DFT results

ScPtAs in F4̄3m by the RPA on formation and cohesion (on r²SCAN's orbitals) (remark: from grey As) → energy of formation from the elements within the RPA -1.16 eV per atom
Ag₂HfSiO₅ in P2₁/c by r2SCAN meta-GGA → mass density 7.33 g/cm3, signed distance to the hull of all other phases (positive above) 38 meV per atom, atomization energy per atom 5.75 eV per atom
Ni₃Mn₂NbO₈ in C2/m by r²SCAN+U → largest atomic magnetic moment 3.77 μ_B, saturation magnetic polarisation J_s 0.53 T, magnitude of the spin polarization at the Fermi level 100 %, energy of the lowest non-ferromagnetic order relative to the ferromagnetic state -22 meV per magnetic atom
FeOs in P4/nmm by r2SCAN meta-GGA → largest atomic magnetic moment 2.93 μ_B, saturation magnetic polarisation J_s 1.43 T, magnitude of the spin polarization at the Fermi level 14 %, energy of the lowest non-ferromagnetic order relative to the ferromagnetic state 20 meV per magnetic atom